Relaxed structures from a DFT study of N at the coincidence interface of Cu(001) with TiN(001)

They can include metastable forms and reference structures, such as a clean host or a free molecule. Learned potentials proposed many of the starting structures, and made any amorphous part.

A slab (Cu105N36Ti36), relaxed in r2SCAN with the first 31 atoms held:
177
Lattice="-7.5849 5.0566 0 -5.0566 -7.5849 0 0 0 35.75" pbc="T T F"
Ti -5.434 -5.484 12.796
N -3.381 -5.057 12.801
Ti -8.009 -3.838 12.8
Ti -3.754 -2.96 12.795
Ti -10.541 -2.147 12.797
Ti -6.322 -1.265 12.835
Ti -2.104 -0.383 12.797
N -0.001 -0.001 12.756
Ti -8.89 0.43 12.795
Ti -4.635 1.309 12.8
N -2.529 1.681 12.799
N -9.263 2.527 12.801
Ti -7.211 2.954 12.796
N -5.06 3.374 12.799
N -5.921 -3.395 12.881
N -8.451 -1.667 12.879
N -4.193 -0.863 12.879
N -6.724 0.865 12.881
Cu -6.232 -3.709 14.977
Cu -8.767 -1.352 14.977
Cu -3.877 -1.178 14.977
Cu -6.413 1.179 14.977
Cu -6.346 -6.317 15.24
Cu -1.272 -1.289 15.243
Cu -11.373 -1.241 15.243
Cu -6.299 3.787 15.24
Cu -8.835 -3.83 15.317
Cu -3.756 -3.778 15.316
Cu -8.888 1.248 15.316
Cu -3.809 1.3 15.317
Cu -6.322 -1.265 15.42
N -5.482 -5.48 6.497
N -8.009 -3.791 6.498
N -3.796 -2.95 6.498
N -10.538 -2.107 6.497
N -6.323 -1.265 6.51
N -2.109 -0.423 6.497
N -8.85 0.421 6.498
N -4.637 1.262 6.499
N -7.165 2.95 6.496
Ti -3.37 -5.057 6.648
Ti -1.691 -2.53 6.648
Ti -0.003 -0.001 6.639
Ti -2.532 1.688 6.648
Ti -5.058 3.367 6.648
Ti -5.9 -3.368 6.66
Ti -8.426 -1.689 6.66
Ti -4.221 -0.842 6.66
Ti -6.747 0.838 6.66
N -3.372 -5.058 8.604
N -5.901 -3.369 8.628
N -1.69 -2.528 8.605
N -8.427 -1.688 8.628
N -4.22 -0.842 8.628
N -0.003 -0.001 8.593
N -6.746 0.839 8.628
N -2.53 1.686 8.605
N -5.06 3.369 8.605
Ti -5.479 -5.474 8.655
Ti -8.006 -3.792 8.659
Ti -3.796 -2.947 8.66
Ti -10.533 -2.109 8.655
Ti -6.323 -1.265 8.674
Ti -2.114 -0.421 8.656
Ti -8.85 0.417 8.659
Ti -4.641 1.262 8.659
Ti -7.168 2.944 8.655
Ti -5.904 -3.371 10.729
Ti -1.689 -2.526 10.706
Ti -8.428 -1.686 10.731
Ti -4.218 -0.844 10.731
Ti -10.957 -0.004 10.706
Ti -0.002 -0.001 10.709
Ti -6.742 0.841 10.729
Ti -2.529 1.685 10.707
Ti -5.06 3.37 10.707
N -5.477 -5.478 10.764
N -8.006 -3.791 10.775
N -3.797 -2.949 10.773
N -10.535 -2.11 10.764
N -6.323 -1.265 10.804
N -2.111 -0.42 10.765
N -8.849 0.419 10.773
N -4.64 1.261 10.776
N -7.169 2.948 10.764
Cu -7.551 -5.035 16.998
Cu -5.079 -5.042 16.961
Cu -7.582 -2.554 16.997
Cu -10.098 -2.506 16.96
Cu -5.031 -2.525 16.998
Cu -2.549 -2.497 17
Cu -10.091 -0.032 17.001
Cu -7.609 -0.003 16.998
Cu -5.059 0.024 17
Cu -2.543 -0.023 16.962
Cu 0 -0.001 16.988
Cu -7.561 2.513 16.96
Cu -5.089 2.506 17.001
Cu -6.321 -6.326 18.768
Cu -8.857 -3.796 18.775
Cu -6.308 -3.788 18.786
Cu -3.787 -3.804 18.775
Cu -11.381 -1.261 18.766
Cu -8.842 -1.275 18.785
Cu -6.319 -1.265 18.781
Cu -3.793 -1.254 18.789
Cu -1.256 -1.268 18.77
Cu -8.85 1.278 18.776
Cu -6.33 1.26 18.788
Cu -3.777 1.269 18.777
Cu -6.315 3.799 18.768
Cu -7.576 -5.053 20.57
Cu -5.053 -5.063 20.566
Cu -12.635 -2.526 20.566
Cu -10.116 -2.523 20.566
Cu -7.583 -2.533 20.573
Cu -5.046 -2.531 20.57
Cu -2.527 -2.528 20.57
Cu -10.107 -0.003 20.566
Cu -7.59 0.001 20.57
Cu -5.052 0.007 20.567
Cu -2.515 -0.002 20.567
Cu -7.577 2.536 20.57
Cu -5.054 2.529 20.567
Cu -6.316 -1.263 22.341
Cu -3.781 1.266 22.347
Cu -6.312 -6.32 22.36
Cu -8.848 -3.79 22.351
Cu -6.311 -3.792 22.355
Cu -3.785 -3.798 22.357
Cu -11.372 -1.262 22.361
Cu -8.846 -1.266 22.361
Cu -3.787 -1.262 22.351
Cu -1.255 -1.262 22.354
Cu -8.846 1.267 22.351
Cu -6.316 1.267 22.351
Cu -6.314 3.798 22.36
Cu -7.581 -5.051 24.141
Cu -7.572 -2.529 24.141
Cu -5.048 -2.523 24.138
Cu -2.52 -2.523 24.141
Cu -7.575 0.001 24.138
Cu -5.05 0.002 24.137
Cu -2.523 0.001 24.139
Cu -7.579 2.526 24.142
Cu -5.049 2.526 24.139
Cu -5.05 -5.053 24.151
Cu -12.635 -2.528 24.152
Cu -10.104 -2.528 24.152
Cu -10.102 0.003 24.151
Cu -6.314 -6.317 25.937
Cu -8.845 -3.786 25.941
Cu -6.307 -3.793 25.941
Cu -3.782 -3.79 25.938
Cu -11.368 -1.261 25.935
Cu -8.837 -1.264 25.939
Cu -6.31 -1.263 25.934
Cu -3.783 -1.259 25.934
Cu -1.251 -1.259 25.941
Cu -8.844 1.262 25.941
Cu -6.314 1.263 25.934
Cu -3.785 1.267 25.933
Cu -6.312 3.793 25.939
Cu -7.589 -5.052 27.671
Cu -5.074 -5.03 27.701
Cu -10.077 -2.551 27.701
Cu -7.561 -2.529 27.671
Cu -5.042 -2.515 27.671
Cu -2.517 -2.512 27.671
Cu -10.08 0.029 27.701
Cu -7.565 -0.003 27.672
Cu -5.047 0.003 27.669
Cu -2.529 0.006 27.672
Cu -7.578 2.517 27.673
Cu -5.052 2.519 27.67
Cu -7.6 5.032 27.7
Cu -11.37 -1.263 29.236
